{"formula": "tetragonal CaSc4Zn5(101) slab", "sg": "P4/mmm, #123", "case": "film thickness 6.6 Å", "xc": "PET-OMat-S (machine-learned potential)", "surface energy [J/m²]": 1.18}
{"formula": "tetragonal TiMnCu4Ga2", "sg": "P4/mmm, #123", "xc": "DFT-LDA", "density of states within about 0.4 eV of the Fermi level [states/eV per atom]": 0.392, "spin polarisation near the Fermi level [%]": 4.93, "largest spin moment on one atom [μB]": 3.392}
{"formula": "trigonal GaAl5N4P2", "sg": "P3m1, #156", "case": "neutral Al monovacancy (site 1 of 5), 36-atom supercell", "xc": "r²SCAN", "remark": "doubtful: the moment doesn't fit the electron count, so bands are partly filled on this k-mesh", "net spin moment of the cell [μB]": 1.24, "largest spin moment on one atom [μB]": 0.268}
{"formula": "hexagonal titanium orthosilicate", "sg": "P6_3mc, #186", "xc": "r²SCAN", "lattice constant a [Å]": 5.588, "lattice constant c [Å]": 9.105}
{"formula": "rhombohedral MgNiO3(0001) slab", "sg": "R-3, #148", "case": "film thickness 13.5 Å", "xc": "HISS", "computed band gap [eV]": 3.38}
{"formula": "rhombohedral Mg2AlBiO6", "sg": "R3, #146", "case": "Ti dopant on an Al site, substituted fraction x = 1/4", "xc": "HSE", "computed widest gap near the Fermi level [eV]": 2.625, "computed gap between filled and empty levels [eV]": 0.000}
{"formula": "monoclinic La2InGaO6", "sg": "P2_1/c, #14", "xc": "r²SCAN", "volume [Å³ per atom]": 13.0}
{"formula": "cubic Cu7Al", "sg": "Fm-3m, #225", "case": "neutral Cu monovacancy (next to 2 Al and 10 Cu), copper-rich, 32 atoms/cell", "xc": "GGA-PBEsol", "defect formation energy [eV]": 1.22}
{"formula": "rhombohedral Cs3GaF6(11-20) slab", "sg": "R-3, #148", "case": "film thickness 10.1 Å", "xc": "HSE", "remark": "doubtful: the cells may differ in a second way, such as a distortion that only some of them made, so their differences needn't come from the stated change", "computed band gap [eV]": 7.18}
{"formula": "tetragonal CdZn4O5", "sg": "I-4, #82", "xc": "r²SCAN+D4", "volume [Å³ per atom]": 12.5}
{"formula": "orthorhombic UPtGe", "sg": "Imm2, #44", "xc": "r²SCAN", "remark": "doubtful: it includes the strain energy of another functional's geometry", "energy of formation [eV per atom]": -0.83}
{"formula": "tetragonal AgCuHgGeSe4", "sg": "I-4, #82", "case": "In dopant on a Hg site, substituted fraction x = 1/4", "xc": "DFT-LDA", "remark": "doubtful: it includes the strain energy of another functional's geometry", "substitution energy [eV]": -0.31}
{"formula": "hexagonal Ti4GaAlN2(11-20) slab", "sg": "P-6m2, #187", "case": "film thickness 5.9 Å", "xc": "DFT-LDA", "remark": "doubtful: it includes the strain energy of another functional's geometry", "surface energy [J/m²]": 2.65}
{"formula": "Mo2V2S5Te3", "sg": "P3m1", "case": "neutral Te vacancy (site 1 of 3), 36-atom cell, from the pure elements", "xc": "MACE-MPA-0 (machine-learned potential)", "remark": "doubtful: it includes the strain energy of another functional's geometry", "defect formation energy [eV]": 1.36}
{"formula": "monoclinic Hg2AlGa3Se4", "sg": "Cm, #8", "xc": "DFT-LDA", "hole mass (harmonic mean over directions) [m_e]": 0.335, "energy of mixing from HgGa2Se2 and HgAl2Se2 in the C2/m structure [meV/atom]": -7.889}
{"formula": "monoclinic K2NaTlI4", "sg": "P2/m, #10", "case": "neutral I monovacancy (next to 3 K, 2 Na and 1 Tl), 32-atom supercell", "xc": "r²SCAN", "net spin moment of the cell [μB]": 1, "largest spin moment on one atom [μB]": 0.247}
{"formula": "tetragonal Ba2MgAu4Si3", "sg": "P-4m2, #115", "case": "neutral Si monovacancy (4-fold site), 40-atom supercell", "xc": "r²SCAN", "density of states within about 0.4 eV of the Fermi level [states/eV per atom]": 0.427}
{"formula": "tetragonal CuHg2BS4", "sg": "I-4, #82", "xc": "PET-OMAD-S (machine-learned potential)", "remark": "without LO-TO splitting", "top optical phonon [cm⁻¹]": 610}
{"formula": "monoclinic MnZn2O3", "sg": "Cc, #9", "case": "neutral H interstitial, 36-atom supercell", "xc": "HSE", "computed widest gap near the Fermi level [eV]": 1.454, "computed gap between filled and empty levels [eV]": 0.000}
{"formula": "CuMnBiSe3", "sg": "P21/m", "case": "(010) surface, 5.9 Å film", "xc": "HISS", "remark": "not the ground state; doubtful: it includes the strain energy of another functional's geometry", "surface energy [J/m²]": 0.64}
{"formula": "Ba3Au2Zn2As4", "sg": "P-3m1", "case": "Co substituting for Au, 1 in 6", "xc": "r²SCAN0", "remark": "doubtful", "computed widest gap near the Fermi level [eV]": 0.369, "computed gap between filled and empty levels [eV]": 0.369}
{"formula": "ilmenite nickel titanate", "case": "P dopant on an O site, substituted fraction x = 1/24", "xc": "N12", "remark": "not the ground state; doubtful: it includes the strain energy of another functional's geometry", "substitution energy [eV]": 5.28}
{"formula": "tetragonal ZrCo4Ge6(001) slab", "sg": "I-42m, #121", "case": "film thickness 12.8 Å", "xc": "r²SCAN", "mean distance to the nearest neighbour [Å]": 2.342, "distance between the film's outermost nuclei [Å]": 12.33, "shortest distance between two atoms [Å]": 2.228}
{"formula": "hexagonal CaRh6Ge3Sb", "sg": "P-6m2, #187", "case": "Sn dopant on a Ge site, substituted fraction x = 1/9", "xc": "r²SCAN", "substitution energy [eV]": 0.49}